Simulation summary

At the ωB97X-D3(BJ) level, the transition state of the gas-phase reaction RuO4 + SiF(OSiH3)3 → RuO3(OSi(OSiH3)3)F (singlet path; second reactant: a molecular model of a fluoride; surface modeled: silica) shows a distance between the Si and F atoms of the bond being broken of 2.18 Å, a Mayer bond index of the breaking Si···F bond of 0.25, a r_Ru–F (forming bond) of 2.05 Å, a Mayer bond index for the forming Ru-F bond of 0.55, a r_Si–O (forming bond) of 1.72 Å and a Mayer bond index for the forming Si-O bond of 0.84.
According to transition-state theory on HSE06-D3(BJ)//r2SCAN+rVV10, the reaction C-H* + RuO4 → C-(RuO4·H)* at a full inhibitor layer of bis(dimethylamino)dimethylsilane (bound by SiMe2(NMe2)2 + H* → SiC4H12N* + C2H7N; 0.7 per nm²) on methylated a-SiO2 (SiOCH model) with 2.8 Si-CH3 and 1.4 OH per nm² (1.45 nm² cell, gas at 10 Pa) (remark: not checked against measurements; one patch of a glass that a learned potential made; the slab may have a lower form; with estimated vibrations) has a base-10 logarithm of the unimolecular rate constant from the adsorbed state in s⁻¹ at 250 °C of 0.8.
At the harmonic transition-state theory on rev-vdW-DF2 level, SiH* → H* + Si* on F-precovered Mo(110) (10.7 F/nm²) (1.12 nm² cell) (remark: this method missed its lab check on clean surfaces' barriers; the layer rearranges into a higher form than its reference, and a lower one may exist; the layer has a lower arrangement that the search missed; the saddle is mainly another motion than the bond's breaking) shows a log10 kf(200 °C) in s⁻¹ of 10.7, a log10 kf(300 °C) in s⁻¹ of 11.1, a log10 kf(400 °C) in s⁻¹ of 11.4 and a log10 of the reverse rate constant in s⁻¹ at 300 °C, per site at unit coverages of 9.9.
According to r²SCAN, an O atom (bonded to 1 In and 3 Zn; 3.79 Å from the defect) at interstitial H (charge -1; as H on metal; nearest metals Zn at 1.6 Å, Zn at 1.8 Å, Zn at 1.8 Å, Zn at 2.5 Å and Zn at 3.3 Å) in amorphous ternary oxide containing indium and zinc in a mole ratio of 1 to 3 (remark: such values missed their lab check; a learned potential made the glass; usually not the lowest form at this charge) has a ¹⁷O QCC (C_Q) of -2.18 MHz and a quadrupolar asymmetry parameter ηQ of 0.69.
At the PBEsol ΔSCF on HSE06 geometries level, an O atom (bonded to 1 H at 0.98 Å and 2 Al at 1.82 to 1.91 Å; bonded to the added H; 1.8 Å into the amorphous Al2O3 from the interface) at an O vacancy with added 2 H (charge +4; 1.6 Å into the amorphous Al2O3 from the interface) in a stack of a-Al2O3/a-InGaZn4O7 stack (remark: atoms' shifts narrowly missed their lab check; one small model of the interface; includes a wider rearrangement of the stack; atoms move off their sites; the passivant doesn't stay bonded at the defect; includes this model's interface dipole) shows an O 1s core-level shift with respect to the mean binding energy in the interior of a-InGaZn4O7 without the defect of 3.41 eV, an oxygen 1s chemical shift excluding final-state screening, referred to the average photoemission line inside the amorphous InGaZn4O7 film without the defect of 1.84 eV and an O 1s final-state shift, referenced to the mean peak position in the interior of the pristine amorphous InGaZn4O7 of 1.57 eV.
At the PBE0-D3(BJ)//ωB97X-D3(BJ) level, the addition MoOF4(g) + CH3OH(g) → Mo(CH3O)(OH)F4(g) (remark: not checked against measurements) shows an enthalpy of reaction at 298 K of -3.1 kJ mol⁻¹.
According to r²SCAN, an In atom (bonded to 5 O; 2.85 Å from the defect) at interstitial H (charge -1; as a hydroxyl; nearest metals Zn at 2.4 Å, Zn at 2.5 Å, Zn at 2.8 Å, In at 2.9 Å and Ga at 2.9 Å) in amorphous In-Ga-Zn oxide (In:Ga:Zn = 1:3:2) (remark: not checked against measurements; a learned potential made the glass; metals trap two of the electrons, and in HSE06 such forms are almost never as stable as charge +1; without the cell's charged background, about 0.2 eV higher per unit of positive charge; with the core hole its sign may differ) has an initial-state In 1s core-level shift (CLS) from the mean In binding energy in the defect-free film of -0.39 eV and an initial-state In 1s core-level binding energy shift relative to the same atom in the defect-free structure of 0.02 eV.
According to HSE06 on r2SCAN geometries, an O atom (bonded to 2 In and 2 Zn; 3.98 Å from the defect) at interstitial H (charge +1; as a hydroxyl; nearest metals In at 2.6 Å, In at 2.7 Å, In at 2.9 Å, In at 3.0 Å and In at 3.2 Å) in amorphous In-Zn oxide (In:Zn = 5:1) (remark: such values missed their lab check; a learned potential made the glass) has a ¹⁷O QCC (C_Q) of 2.52 MHz.
At the r²SCAN level, an In atom (with a share of the trapped electrons; neighbours O at 2.10, 2.17, 2.40 and 2.64 Å; nearest metal In at 3.02 Å; 4.35 Å from the defect) at interstitial H (charge -1; as a hydroxyl; nearest metals Ga at 2.4 Å, Ga at 2.4 Å, Ga at 2.6 Å, In at 2.9 Å and In at 3.1 Å) in amorphous ternary oxide containing indium and gallium in a mole ratio of 1 to 1 (remark: a learned potential made the glass; it may ionize in a larger cell; metals trap two of the electrons, and in HSE06 such forms are almost never as stable as charge +1; includes a lasting rearrangement of the glass) shows an increase in s-electron count within the atomic sphere relative to the same atom without the defect of 0.20.
At the harmonic transition-state theory on rev-vdW-DF2 level, the reaction SiH2I* → SiHI* + H* on Si-terminated MnP-type RhSi(011) (axes b < a < c) (remark: this method missed its lab check on barriers) shows a log10 kf(200 °C) in s⁻¹ of 9.7, a log10 kf(300 °C) in s⁻¹ of 10.4, a log10 kf(400 °C) in s⁻¹ of 10.9 and a log10 of the reverse rate constant in s⁻¹ at 300 °C, per site at unit coverages of 9.6.
According to transition-state theory on optB88-vdW//r2SCAN+rVV10, (2,4-dimethylpentadienyl)(ethylcyclopentadienyl)ruthenium adsorbed on a full inhibitor layer of aniline (bound by aniline → C6H6N* + ½ H2; 1.9 per nm²) on bare Ru(0001) (1.57 nm² cell, gas at 10 Pa) (remark: not checked against measurements; with estimated vibrations) has a base-10 logarithm of the equilibrium fractional coverage of the intact adsorbate at 250 °C, without reactions of -4.9.
According to scalar-relativistic r2SCAN, an isolated pair of neutral Te and Ta atoms (lowest electronic state found, the interaction energy over the bare nuclei's repulsion) (remark: not checked against measurements) has a Coulomb screening function at an internuclear distance of 0.4 Å of 0.0606, a Coulomb screening function at an internuclear distance of 0.45 Å of 0.0470, a Coulomb screening function at an internuclear distance of 0.5 Å of 0.0372, a Coulomb screening function at an internuclear distance of 0.6 Å of 0.0243, a Coulomb screening function at an internuclear distance of 0.7 Å of 0.0162 and a Coulomb screening function at an internuclear distance of 0.8 Å of 0.0109.